Computed values

We ran rev-vdW-DF2 on solid Ti(hmds)2(NMe2)Cl (molecular solid, P21/c, 8 f.u. per primitive cell, assumed isostructural with the zirconium analogue) and found that its average Ti–Cl bond length is 2.287 Å, its average Ti–N bond length is 1.917 Å, its nearest H–H distance between neighbouring molecules is 2.14 Å, its shortest intermolecular chlorine–hydrogen contact distance is 2.82 Å and its nearest C–C distance between neighbouring molecules is 3.36 Å.